Computed values

clean RuAl(110) slab, C atom (bonded to O and W; one of 3 alike) of intact adsorbed W(CO)6, 1.00 nm⁻² coverage by RPBE ΔSCF on r2SCAN+rVV10 geometries (remark: its lab check passed, but had no case like this; at best metastable, as a reacted form is lower) => core-level C 1s binding energy (from the Fermi level, calibrated to one measured line) 285.72 eV
clean (0001) surface of β-Si$_3$N$_4$, C atom (bonded to 2 C and O, and to N of the surface) of intact adsorbed acetylacetone (enol), 0.67 nm⁻² coverage by HSE06 ΔSCF on r2SCAN+rVV10 geometries (remark: its lab check passed, but had no case like this; the surface is metastable, as it has a lower form; at best metastable, as a reacted form is lower) => core-level C 1s binding energy (from the vacuum level of the adsorbate-free surface, calibrated to one measured line) 293.94 eV
F-covered AlN(0001) (3 F per 4 topmost Al), C atom (in C2H6Al; bonded to 3 H and Al) of reacted AlMe2Cl (split into C2H6Al (on Al and F) and Cl (on Al)), 1.00 nm⁻² coverage by PBEsol ΔSCF on r2SCAN+rVV10 geometries (remark: its lab check passed, but had no case like this; the slab has an unscreened polarization field; the slab's own field lowers the top's lines by roughly 0.55 eV against the substrate's; other products may be lower) => core-level C 1s binding energy (from the vacuum level of the adsorbate-free surface, calibrated to one measured line) 289.80 eV
dehydrated amorphous SiO$_2$ with strained, exposed Si sites and 1.4 free OH/nm², C atom (bonded to 3 H and C; one of 4 alike) of intact adsorbed SiH3(NiPr2), 0.69 nm⁻² coverage by HSE06 ΔSCF on r2SCAN+rVV10 geometries (remark: its lab check passed, but had no case like this; one small patch, and a learned potential made the glass; the surface is metastable, as it has a lower form; at best metastable, as a reacted form is lower) => core-level C 1s binding energy (from the vacuum level of the adsorbate-free surface, calibrated to one measured line) 290.56 eV
bare TiN(100), C atom (bonded to 2 F and C, and to Ti of the surface; one of 2 alike) of intact adsorbed hexafluorobutadiene, coverage 0.86 per nm² by RPBE ΔSCF on r2SCAN+rVV10 geometries (remark: its lab check passed, but had no case like this; partly dissociated, with a bond stretched by over 18%; at best metastable, as a reacted form is lower) => core-level C 1s binding energy (from the Fermi level, calibrated to one measured line) 287.15 eV
bare TiSi$_2$ (001) substrate (C54 phase), C atom (in C3H9Si; bonded to 3 H and Si; one of 2 alike) of reacted SiHMe3 (split into C3H9Si (on Si and Ti) and H (on Si and Ti)), 0.64 nm⁻² coverage by RPBE ΔSCF on r2SCAN+rVV10 geometries (remark: its lab check passed, but had no case like this; the thin slab distorts; the surface is metastable, as it has a lower form; other products may be lower) => core-level C 1s binding energy (from the Fermi level, calibrated to one measured line) 284.46 eV
gaseous (ethyldimethylamine)trihydridoaluminium (AlH3(NEtMe2)), C atom (bonded to 3 H and N; one of 2 alike), free gas-phase molecule by PBEsol ΔSCF on r2SCAN+rVV10 geometries (remark: its lab check passed, but lacked some of these elements) => core-level C 1s binding energy (from the vacuum level, calibrated to one measured line) 291.95 eV, core-level C 1s binding-energy shift (relative to C bonded to 4 H in gaseous CH4) 1.11 eV
Ru(0001), with a quarter layer of O in hcp hollows (2×2), C atom (bonded to H and 2 C; one of 4 alike) of intact adsorbed benzotriazole, coverage 0.99 per nm² by RPBE ΔSCF on r2SCAN+rVV10 geometries (remark: its lab check passed, but had no case like this) => core-level C 1s binding energy (from the Fermi level, calibrated to one measured line) 283.93 eV
gaseous (benzene)(1,3-cyclohexadiene)ruthenium (Ru(C6H6)(chd)), C atom (bonded to H, 2 C and Ru; C-C 1.43 to 1.52 Å, C-Ru 2.16 Å; one of 2 alike), isolated molecule by HSE06 ΔSCF on r2SCAN+rVV10 geometries (remark: its lab check passed, but lacked some of these elements) => core-level C 1s binding energy (from the vacuum level, calibrated to one measured line) 289.12 eV, core-level C 1s binding-energy shift (relative to C bonded to 4 H in gaseous CH4) -1.72 eV
hydroxylated ($\bar{1}$11) surface of monoclinic HfO$_2$ with 2.3 terminal and 2.3 bridging OH groups per nm², C atom (in C8H13HfO; bonded to H, 2 C and Hf; one of 4 alike) of the adsorbed product of the step O-H* + Hf(MeCp)2Me(OMe) → O-Hf(MeCp)Me(OMe)* + MeCpH, 0.76 nm⁻² coverage by PBEsol ΔSCF on r2SCAN+rVV10 geometries (remark: its lab check passed, but had no case like this; the product may have lower forms) => core-level C 1s binding energy (from the vacuum level of the adsorbate-free surface, calibrated to one measured line) 289.62 eV
O(2×1)/Mo(110) with threefold-hollow adsorption at θ_O = 0.5, C atom (in C3H9Si; bonded to 3 H and Si; one of 3 alike) of reacted SiMe3(OMe) (split into C3H9Si (on O) and CH3O (on Mo)), 0.89 nm⁻² coverage by r2SCAN ΔSCF on r2SCAN+rVV10 geometries (remark: its lab check passed, but had no case like this; other products may be lower) => core-level C 1s binding energy (from the Fermi level, calibrated to one measured line) 284.14 eV
Si(100)-(2×1):H,OH with one of each on every dimer and all OH along the same edge of the row, C atom (in C11H24N3Zr; bonded to 3 H and N; C-N 1.47 Å; one of 4 alike) of reacted ZrCp(NMe2)3 (turned into C11H24N3Zr (with H from the slab, on O)), 0.85 nm⁻² coverage by HSE06 ΔSCF on r2SCAN+rVV10 geometries (remark: its lab check passed, but had no case like this; other products may be lower) => core-level C 1s binding energy (from the vacuum level of the adsorbate-free surface, calibrated to one measured line) 290.41 eV
hydroxylated monoclinic ZrO$_2$($\bar{1}$11) surface (4.5 bridging OH/nm²), C atom (in CHO2; bonded to H and 2 O) of reacted HCOOH (split into CHO2 (on Zr) and H (on O)), 0.75 nm⁻² coverage by HSE06 ΔSCF on r2SCAN+rVV10 geometries (remark: its lab check passed, but had no case like this; other products may be lower; less sure, as electrons probably drifted into a level that the hole pulls down) => core-level C 1s binding energy (from the vacuum level of the adsorbate-free surface, calibrated to one measured line) 293.93 eV
bare CoSi2(111), ending in a Si-Co-Si trilayer, C atom (in C2H5Al; bonded to 2 H, C and Al) of reacted AlEt3 (split into C2H5Al (on Co and Si) and 2 × C2H5 (on Si)), coverage 0.91 per nm² by r2SCAN ΔSCF on r2SCAN+rVV10 geometries (remark: its lab check passed, but had no case like this; other products may be lower) => core-level C 1s binding energy (from the Fermi level, calibrated to one measured line) 283.13 eV
gaseous acetone, C atom (bonded to O and 2 C), free gas-phase molecule by PBEsol ΔSCF on r2SCAN+rVV10 geometries => core-level C 1s binding energy (from the vacuum level, calibrated to one measured line) 293.70 eV, core-level C 1s binding-energy shift (relative to C bonded to 4 H in gaseous CH4) 2.86 eV
pristine aluminum (111) substrate, C atom (bonded to 2 C and O, and to Al of the surface) of intact adsorbed acetylacetone (enol), 0.91 nm⁻² coverage by r2SCAN ΔSCF on r2SCAN+rVV10 geometries (remark: its lab check passed, but had no case like this) => core-level C 1s binding energy (from the Fermi level, calibrated to one measured line) 285.49 eV
pristine copper (111) substrate, C atom (bonded to 2 H, C and Si) of intact adsorbed Si(nPr)(OMe)3, 0.67 nm⁻² coverage by RPBE ΔSCF on r2SCAN+rVV10 geometries (remark: its lab check passed, but had no case like this; the hole is probably overscreened in this small cell) => core-level C 1s binding energy (from the Fermi level, calibrated to one measured line) 285.05 eV
gaseous (bis(trimethylsilyl)amido)diethylindium (InEt2(hmds)), C atom (bonded to 3 H and Si; C-Si 1.89 Å; one of 2 alike), free gas-phase molecule by r2SCAN ΔSCF on r2SCAN+rVV10 geometries (remark: its lab check passed, but lacked some of these elements) => core-level C 1s binding energy (from the vacuum level, calibrated to one measured line) 289.64 eV, core-level C 1s binding-energy shift (relative to C bonded to 4 H in gaseous CH4) -1.20 eV, initial-state part of the C 1s shift (relative to C bonded to 4 H in gaseous CH4) -0.03 eV, final-state (screening) part of the C 1s shift (relative to C bonded to 4 H in gaseous CH4) -1.17 eV
gaseous tris(cyclopentadienyl)scandium (ScCp3), C atom (bonded to H, 2 C and Sc; one of 15 alike), free gas-phase molecule by RPBE ΔSCF on r2SCAN+rVV10 geometries (remark: its lab check passed, but lacked some of these elements) => core-level C 1s binding energy (from the vacuum level, calibrated to one measured line) 289.49 eV, core-level C 1s binding-energy shift (relative to C bonded to 4 H in gaseous CH4) -1.35 eV
gaseous 2-dimethylaminoethanol (Hdmae), C atom (bonded to 2 H, N and C), free gas-phase molecule by HSE06 ΔSCF on r2SCAN+rVV10 geometries => core-level C 1s binding energy (from the vacuum level, calibrated to one measured line) 291.44 eV, core-level C 1s binding-energy shift (relative to C bonded to 4 H in gaseous CH4) 0.60 eV
(2×2)-O_fcc/Ir(111) at θ_O = 0.25, C atom (bonded to H, 2 C and Pt, and to Ir of the surface) of intact adsorbed Pt(MeCp)Me3, 0.98 nm⁻² coverage by r2SCAN ΔSCF on r2SCAN+rVV10 geometries (remark: its lab check passed, but had no case like this) => core-level C 1s binding energy (from the Fermi level, calibrated to one measured line) 284.38 eV
gaseous bis(tert-butylimido)bis(dimethylamido)tungsten (W(NtBu)2(NMe2)2), C atom (bonded to 3 H and C; one of 6 alike), free gas-phase molecule by PBEsol ΔSCF on r2SCAN+rVV10 geometries (remark: its lab check passed, but lacked some of these elements) => core-level C 1s binding energy (from the vacuum level, calibrated to one measured line) 289.88 eV, core-level C 1s binding-energy shift (relative to C bonded to 4 H in gaseous CH4) -0.96 eV
InGaZnO$_4$ (amorphous, 6.9 surface OH per nm²), C atom (bonded to H and 2 C; one of 3 alike) of intact adsorbed pyridine, 0.86 nm⁻² coverage by PBEsol ΔSCF on r2SCAN+rVV10 geometries (remark: its lab check passed, but had no case like this; one small patch, and a learned potential made the glass; the surface is metastable, as it has a lower form; a bond of the surface opens) => core-level C 1s binding energy (from the vacuum level of the adsorbate-free surface, calibrated to one measured line) 290.22 eV
gaseous vinyltrimethylsilane (SiMe3(vinyl)), C atom (bonded to H, C and Si), free gas-phase molecule by r2SCAN ΔSCF on r2SCAN+rVV10 geometries => core-level C 1s binding energy (from the vacuum level, calibrated to one measured line) 289.75 eV, core-level C 1s binding-energy shift (relative to C bonded to 4 H in gaseous CH4) -1.09 eV, initial-state part of the C 1s shift (relative to C bonded to 4 H in gaseous CH4) 0.18 eV, final-state (screening) part of the C 1s shift (relative to C bonded to 4 H in gaseous CH4) -1.27 eV